Crystal, System, Method, Remark, one-sigma scatter of initial-state 1s BE shifts among Zn atoms [eV], Most negative Zn 1s core-level binding-energy shift from the average (initial-state approximation) [eV], max. initial-state Zn 1s BE shift (vs. the mean of these Zn atoms) [eV]
amorphous Ga-Zn oxide (Ga:Zn = 1:2), "48 Zn atoms, defect-free, quenched sample 5", r2SCAN meta-GGA, not checked against measurements; a learned potential made the glass, 0.34, -0.71, 0.95